At the r²SCAN-L level, a (110)-oriented MgPtCuIn surface [F4̄3m] (11.2 Å slab) shows a work function Φ of 4.14 eV.
At the r²SCAN+rVV10 level, the (001) surface of FeNb₂O₆ (iron(II) niobate) [C2/m] (11.9 Å slab) shows an ionization potential (IP) of 3.66 eV.
According to DFT-HSE06, the (100) surface of SrCoSi [P4/nmm] (9.7 Å film) (remark: doubtful: it includes the strain energy of another functional's geometry) has an E_surf of 1.22 J m⁻².
According to DFT-HSE06, neutral zinc on the indium site in YInZnS₃ [Cmcm] (cell size N_atoms = 36) has a computed maximum bandgap in the neighbourhood of the Fermi energy of 1.125 eV, a computed ε(lowest unoccupied) − ε(highest occupied) of 1.125 eV, a net spin magnetization integrated over the cell of 1 μ_B and a maximum atom-resolved spin moment of 0.458 μ_B.